DFT results

| formula | space group | theory | result |
|---|---|---|---|
| Sr3UN4 | P2/c | r²SCAN | mean electron effective mass 8.90 m_e |
| orthorhombic Fe2WP12 | Pbcn | HSE06 | calculated band gap 0.38 eV |
| orthorhombic Ir6Hf5Sc | Immm | r²SCAN | electrons per atom (filled shells, Sc 3d) 1.9; band centre from the Fermi level (filled shells, Sc 3d) -2.70 eV; electrons per atom (filled shells, Hf 5d) 3.0; band centre from the Fermi level (filled shells, Hf 5d) -3.59 eV; electrons per atom (filled shells, Ir 5d) 7.9; band centre from the Fermi level (filled shells, Ir 5d) -3.56 eV |
| monoclinic SnHgTl2I4 | C2/m | r²SCAN+rVV10 shifted to the HSE06 gap | refractive index at long wavelengths 2.70; electronic permittivity 7.30; refractive index at 589 nm 3.08; birefringence at long wavelengths 0.114; birefringence at 589 nm 0.176; onset of direct absorption at 1 per μm 2.15 eV |
| orthorhombic InPbRb2Cl5 | Cmc21 | r²SCAN+rVV10 | field gradient Vzz (Pb) 6.76 ×10²¹ V/m²; field gradient's asymmetry (Pb) 0.66; field gradient Vzz (In) -6.45 ×10²¹ V/m²; field gradient's asymmetry (In) 0.32; quadrupole coupling size (In) 120 MHz; highest NQR line (In) 19.9 MHz |
| trigonal V2ZrPbO8 | P-3m1 | r²SCAN | mean Bader charge (Pb) 1.56 e; mean Bader charge (Zr) 2.75 e; mean Bader charge (V) 2.28 e; mean Bader charge (O) -1.11 e |
| Ag2CuCoF6 | P21/c | r²SCAN+U | electron density of states mass 2.2 m_e; effective density of conduction states at 300 K 8.1e+19 per cm³; distance to the next conduction band of its spin 0.16 eV; distance to the conduction bottom of the other spin 0.96 eV; hole mass 2.1 m_e; hole density of states mass 3.4 m_e |
| tetragonal Al2Rh2CoFeTi2 | P-4m2 | r²SCAN | formation energy -0.79 eV/atom |